Computed values

1. monoclinic ordered In0.6Ga0.4P0.8Sb0.2 [Cm, no. 8], +1.5% [100]/[010] shear strain: DFT-PBEsol calculated direct band gap 0.397 eV
2. orthorhombic ordered AlP0.4As0.4Sb0.2 [Imm2, no. 44]: B3LYP calculated direct band gap 2.403 eV
3. monoclinic Ca2Hf3O8 [C2/m, no. 12], +0.75% [100]/[010] shear strain: DFT-HSE06 calculated direct band gap 5.989 eV
4. HfZr4Se10 [P-3m1]: PBE0-1/3 calculated direct band gap 2.937 eV
5. monoclinic SrPbC4N4S4 [C2, no. 5]: DD-r2SCANH calculated direct band gap 4.960 eV
6. cubic LiScIrSb [F-43m, no. 216]: DFT-HSE06 calculated direct band gap 1.542 eV
7. HfSn2S4Se2 [Cm]: HSE06+D3(BJ) calculated direct band gap 1.617 eV
8. rhombohedral ordered BeCdS1.5Te0.5 [R3m, no. 160]: DFT-HSE06 calculated direct band gap 1.954 eV
9. monoclinic AgCdGaSe3 [Cm, no. 8], lattice fixed to that of AgCdInSe3: DFT-HSE06 calculated direct band gap 0.718 eV
10. hexagonal SnC [P63mc, no. 186]: DFT-HSE06 calculated direct band gap 1.698 eV
11. Li2MgSnSe3S [P1]: DFT-r2SCAN calculated direct band gap 2.412 eV
12. TiGeP2O [Cc]: CAM-B3LYP+SOC calculated direct band gap 4.368 eV, shear modulus (VRH average) 18.68 GPa, aggregate Young's modulus Y (VRH) 44.28 GPa, Poisson's ratio from the Hill-averaged bulk and shear moduli 0.185, v_L (polycrystal) 4.069 km/s, transverse acoustic velocity v_T in polycrystalline form 2.530 km/s